First-principles data

K2TaNbO6 (Cm)
functional: HSE06
calculated direct gap E_g,dir: 3.766 eV

C20H17N3O3 (P1), at 1.5 GPa
functional: CAM-B3LYP
calculated direct gap E_g,dir: 6.906 eV